## CoZr4N5 in I4/m, magnetic ordering: ferromagnetic
r²SCAN results
mean atomic volume: 11.7 Å^3/atom